Computed values

RPBE//rev-vdW-DF2 run on surface reaction CH₃* + O* ⟶ CH₂* + OH* on the Ni(111) slab finished: reaction barrier referenced to the separately adsorbed reactants = 1.34 eV
ωB97M-V without VV10//ωB97X-D3(BJ) run on gaseous SiHMeCl2, name: dichloro(methyl)silane (remark: not checked against measurements) finished: average static electronic dipole polarizability = 9.80 Å3
r2SCAN + Boltzmann transport with a constant mean free path run on Ni₂SrP₂ (I4/mmm, #139), structure optimized with r2SCAN (remark: not checked against measurements) finished: orbital MR (B ⊥ I, Bλ = 100 T nm, three-axis average) = 1.1 %, orbital MR (B ⊥ I, Bλ = 1000 T nm, three-axis average) = 34 %, orbital Δρ/ρ (B ∥ I, three-axis average, Bℓ = 100 T nm) = 0.23 %, orbital Δρ/ρ (B ∥ I, three-axis average, Bℓ = 1000 T nm) = 7.6 %
r2SCAN+rVV10 run on bare tungsten(110), reaction HfCp2Cl2 → Hf(C5H5)2Cl* + Cl* (HfCp2Cl2 = dichlorobis(cyclopentadienyl)hafnium) at a full inhibitor layer of (dimethylamino)trimethylsilane (bound by SiMe3(NMe2) → SiC5H14N* + ½ H2; 2.0 per nm²), supercell area of 1.48 nm² (remark: not checked against measurements; its electronic state is in doubt; the inhibitors move aside, over an unknown barrier) finished: apparent barrier (transition state vs. separated reactants) = 0.63 eV, transition-state energy relative to the adsorbed state = 1.20 eV
transition-state theory on r2SCAN+rVV10 run on TiN (100), bare, H2 adsorbed on a full inhibitor layer of aniline (bound by aniline → C6H6N* + ½ H2; 4.5 per nm²), at a gas pressure of 10 Pa, in a 1.78 nm² simulation cell (remark: this method missed its lab check on layers' densities and losses) finished: log₁₀ of the equilibrium fractional surface coverage of the undissociated molecule at 250 °C, reactions excluded = -8.0
transition-state theory on RPBE with PBEsol's prefactor run on single W atom adsorbed at an A-type, square-microfaceted step of Ru(0001) (remark: the same calculation in r2SCAN+rVV10 missed its lab check on barriers; the adatom is metastable, as it's lower once it enters or rearranges the surface) finished: jump rate per path parallel to the step at its foot, 25 °C = 2.6e-07 s⁻¹, jump rate per path parallel to the step at its foot, 100 °C = 0.0018 s⁻¹, jump rate per path parallel to the step at its foot, 250 °C = 42 s⁻¹, jump rate per path parallel to the step at its foot, 400 °C = 11000 s⁻¹
ωB97M-V/SMD//B3LYP-D4 with no outer waters run on water-solvated [MoO₂(C₆H₅O₂)(OH)(H₂O)] complex, distorted octahedral, singlet, ligand bound by 1 phenolic O and 1 phenolic OH, protonated at coordinated phenolic O; ligand, in any protonation state: catecholate finished: Wiberg bond order from Mo to the ligand's phenolic O = 0.63, Wiberg bond order from Mo to the ligand's phenolic OH = 0.16, WBI for the terminal Mo–oxo bond = 1.73, Wiberg index for the molybdenum–hydroxide bond = 0.77, Mo–OH₂ bond order (Wiberg) = 0.17
rev-vdW-DF2 run on BH₂N(CH₃)₂ on the (110) surface of molybdenum (remark: this method missed its lab check) finished: adsorption energy, with more negative values meaning stronger binding = -2.50 eV, formation energy with BH₃(g), NH₃(g), CH₄(g) and H₂(g) as reference species = -2.29 eV